Task: estimate the transition-state theory on HSE06-D3(BJ)//r2SCAN+rVV10 result for the reaction O-H* + SiH3Cl → O-SiH3* + HCl (first ligand exchange) on amorphous SiO₂ with 4.1 × 10¹⁴ OH groups/cm² (1.45 nm² supercell) (remark: r2SCAN+rVV10 missed its lab check on barriers; one patch of a glass that a learned potential made).
Answer: log10(k/s⁻¹) from the adsorbed state at 300 °C 1.4 and log10(k/s⁻¹) from the adsorbed state at 400 °C 2.8